Computed values

compound  space group  system  method  remark  formation energy [eV]
Zn₅MgO₆  P3m1, No. 156  neutral vacancy on the O sublattice (site 4 of 6), 36-atom cell, from the pure elements  r²SCAN  doubtful: it includes the strain energy of another functional's geometry  4.2
AlInCu₂O₄  P3̄m1, No. 164  neutral vacancy on the O sublattice (next to 1 Cu), 32-atom cell, from the pure elements  PBE  doubtful: it includes the strain energy of another functional's geometry  3.1
Ge₂SiN₄  Cc, No. 9  neutral vacancy on the Ge sublattice (site 1 of 2), 28-atom cell, from the pure elements  PBE  -  7.8
marcasite-type RuAs2  Pnnm  neutral N interstitial, 24-atom cell, Ru-rich  rSCAN  doubtful: it includes the strain energy of another functional's geometry  3.1